Computed values

HISS gives the (10-11) surface of HfTi6Sn4 (space group R-3m) (9.5 Å film) a calculated band-gap energy of 0.00 eV.

PBEsol predicts that the (110) surface of Ni4ZnAl3 (space group P4/mmm) (8.1 Å film) has a surface energy per unit area of 1.80 J/m².

r2SCAN predicts that the (11-20) face of VFeSb (vanadium iron antimonide) (space group P6_3/mmc, No. 194) (4.3 Å thick) (remark: doubtful) has a workfunction of 4.27 eV.

PBEsol predicts that intermetallic Ni2MnFe (space group C2, No. 5) (remark: doubtful) has a mean atomic volume of 10.7 A^3/atom.

r2SCAN predicts that As substituting for Ge (site 1 of 3) in Ge3Si (space group Pmma) (1 in 24) has a substitution energy E_sub of 0.63 eV.

LDA gives a Ge-for-Ga substitution in ordered In0.75Ga0.25P (space group P-4m2, No. 115) (sublattice concentration 1/4) (remark: doubtful: it includes the strain energy of another functional's geometry) a substitution energy E_sub of 1.23 eV.

r²SCAN0 predicts that a neutral Se vacancy (next to 3 Cd and 1 Mg) in MgCd4S3Se2 (space group P1, No. 1) (supercell of 30 atoms) has a calculated largest eigenvalue gap in the neighborhood of the Fermi level of 3.063 eV and a calculated energy gap between occupied and unoccupied states of 3.063 eV.

MACE-MPA-0 (machine-learned potential) gives a Tc-for-Os substitution in OsHCl6 (space group C2/m, No. 12) (sublattice concentration 1/4) (remark: doubtful: it includes the strain energy of another functional's geometry) a substitution energy E_sub of -1.12 eV.

PBEsol gives the (001) face of SrSeO4 (strontium selenate) (space group I4_1/a, No. 88) (12.1 Å thick) an ionisation energy of 7.23 eV.

HSE06 predicts that a (110) thin film of intermetallic RhCo (approximately 9 Å thick, {100} in cubic notation, with niobium replacing the outermost cobalt) (remark: doubtful) has a workfunction of 4.84 eV.

PBEsol predicts that intermetallic Ti2NbAl3 (010) (space group Cmmm, No. 65) (11.9 Å thick) has a workfunction of 4.04 eV.

r2SCAN predicts that a Ge-for-Ag substitution in AgNCO (space group P2_1/m, No. 11) (sublattice concentration 1/8) (remark: doubtful: it includes the strain energy of another functional's geometry) has a substitution energy E_sub of 1.37 eV.

r2SCAN predicts that intermetallic Co2Ni (space group I4/mmm, No. 139) has a cell length a of 2.472 Å, a c of 10.50 Å, a density ρ of 9.137 g/cm^3, a mean nearest-neighbour distance of 2.461 Å and a shortest interatomic distance d_min of 2.455 Å.

BLYP gives Ti2NbCN2 (100) (space group I4mm, No. 107) (6.1 Å thick) an average DOS within approximately ±0.2 eV of the Fermi level of 0.553 states/eV per atom.

r²SCAN+rVV10 gives intermetallic Ni3Cu (110) (space group P4/mmm, No. 123) (3.5 Å thick) an average DOS within approximately ±0.2 eV of the Fermi level of 1.179 states/eV per atom, a DOS spin polarization near E_F of -70.50 % and a largest on-site spin moment of 0.862 Bohr magnetons.

PBEsol predicts that In4Ga3Te6Se (space group P-1, No. 2) has a bulk modulus of 52 GPa.